rev-vdW-DF2 predicts that AsSeCl in P21/m has a hole effective mass mh* harmonically averaged over directions of 1.528 m_e.
PBEsol predicts that BaCuSiGe₂ in I4mm, no. 107 has a formation energy of -0.40 eV/atom.
HSE06 gives HgZn2CdSSe3 in Cm a calculated energy gap of 1.31 eV.
PBEsol gives In2AlAs2Sb in Cm a formation energy of -0.19 eV/atom.
HSE06+D3(BJ) gives Ti₄AsPS₄ in P2/m, no. 10 an average DOS within approximately ±0.4 eV of the Fermi level of 0.342 states/eV per atom, a G_VRH of 44.45 GPa, a Young's modulus (Voigt–Reuss–Hill average) of 109.9 GPa, a highest zone-center phonon frequency of the computed cell of 443.4 cm⁻¹, a Ti₂PS₂–Ti₂AsS₂ mixing energy (R3̄m endmembers as reference) of 1.624 meV atom⁻¹ and a ν_VRH of 0.236.
HISS predicts that SnSc₄Te₇ in P3̄m1, no. 164 has a calculated energy gap of 0.85 eV.
PET-OMAD-S (machine-learned potential) predicts that GeSi₆C₇ in R3m, no. 160 has a c44 of 144.1 GPa, a ν_VRH of 0.180, an empirical-model Hv of 25.55 GPa, a speed of sound (longitudinal, polycrystalline) of 10.90 km s⁻¹, a transverse acoustic velocity vT in polycrystalline form of 6.807 km s⁻¹ and a Debye temperature ΘD from the average sound velocity of 1018 K.
HSE06 predicts that ordered In₀.₂₅Al₀.₇₅P₀.₅Sb₀.₅ in P4̄m2, no. 115 has a V/N of 26.0 Å³/atom.
HSE06 gives Mn₂GaB₆ in R3̄m, no. 166 (on the lattice of Al2GaB6) a calculated energy gap of 0.00 eV.
HISS predicts that Ba5Ca3Cd2 in P1 has an average DOS within approximately ±0.4 eV of the Fermi level of 1.020 states/eV per atom and a Ca₄Cd–Ba₄Cd mixing energy (I4/m endmembers as reference) of 25.42 meV atom⁻¹.
HSE06 gives PtRh₂ in I4/mmm, no. 139 an average DOS within approximately ±0.2 eV of the Fermi level of 1.019 states/eV per atom and a mean carrier speed at the Fermi energy of 5.730 10⁵ m/s.
r2SCAN gives HgCd4Se5 in R3m a formation energy of -0.66 eV/atom.
rMS-RPBEl gives Mn₂VO₄ in C2/m, no. 12 (on the lattice of Zn2VO4) an average DOS within approximately ±0.2 eV of the Fermi level of 0.173 states/eV per atom, a spin polarization near the Fermi level of 100 % and a maximum local spin moment of 4.257 Bohr magnetons.
TM predicts that MoAs in P6̄m2, no. 187 has a calculated energy gap of 0.00 eV.
r2SCAN predicts that Lu₂CN₂O₂ in P6₃/mmc, no. 194 has a conduction-band effective mass of 0.62 m_e.
PET-OMat-S+D3(BJ) (machine-learned potential) gives NaCd₂AlS₄ in I4̄2m, no. 121 a G_VRH of 13.35 GPa, a Young's modulus (Voigt–Reuss–Hill average) of 36.68 GPa, a c11 of 76.63 GPa, a c12 of 46.38 GPa, a c13 of 45.95 GPa and a c33 of 44.47 GPa.
HSE06 gives Cu₃Ti in Fm3̄m, no. 225 a minimum optical phonon frequency ω_min at the Γ point (imaginary modes negative) of 147.6 cm⁻¹.
PBEsol predicts that NaRhS2 in R-3m has a calculated min. direct gap of 0.636 eV.
PBEsol predicts that MgTiGa₂ in P4/mmm, no. 123 has an average DOS within approximately ±0.2 eV of the Fermi level of 0.371 states/eV per atom and a mean carrier speed at the Fermi energy of 5.314 10⁵ m/s.
r2SCAN predicts that BeZnGe₂N₄ in I4̄, no. 82 has a calculated min. direct gap of 2.905 eV.
PBEsol gives NiCuAl in Cmcm a lattice parameter a of 3.134 Å, a b lattice parameter of 11.70 Å, a cell length c of 3.805 Å, a ρ of 7.104 g/cc and a mean nearest-neighbour distance of 2.467 Å.
LDA predicts that Cs2AgCl in Cmcm (remark: without LO-TO splitting) has a highest phonon wavenumber at q = 0 (without LO–TO splitting) of 151 cm⁻¹.
r2SCAN gives ordered NaMg₀.₅Hg₀.₅F₃ in R3, no. 146 (+1% uniaxial strain along [1-100], other dimensions held) an E(ε) − E(0) of 0.417 meV atom⁻¹ and a uniaxial stress σ (positive in tension) of 1.006 GPa.
WC gives ordered MnFe₂Al₁.₅In₁.₅ in I4/mmm, no. 139 an average DOS within approximately ±0.4 eV of the Fermi level of 1.020 states/eV per atom, a spin polarization near the Fermi level of -59.35 % and a maximum local spin moment of 2.526 Bohr magnetons.
r2SCAN predicts that La₂YO₃ in C2/m, no. 12 has an average DOS within approximately ±0.4 eV of the Fermi level of 0.407 states/eV per atom.
rev-vdW-DF2 predicts that WSTe in P3̄m1, no. 164 (+1.6% biaxial strain in the (0001) plane) has a V/N of 22.2 Å³/atom.
PBEsol gives Tl₂Se in P3̄m1, no. 164 an average DOS within approximately ±0.2 eV of the Fermi level of 0.082 states/eV per atom.
PET-OMAD-S (machine-learned potential) gives Hg3S2Te in R3m a B0 of 49 GPa.
mBEEF gives Y₂PtAu in Fm3̄m, no. 225 a formation energy of -1.17 eV/atom.
optB86b-vdW gives PtCoGeSi in Pmn21 a calculated energy gap of 0.00 eV.
PET-OMAD-S (machine-learned potential) predicts that Al₂InP₃ in P6₃22, no. 182 has a minimum optical phonon frequency ω_min at the Γ point (imaginary modes negative) of 59.60 cm⁻¹.
PBEsol gives CoMnO₃ in R3, no. 146 (on the lattice of CoNbO3) a maximum local spin moment of 2.766 Bohr magnetons.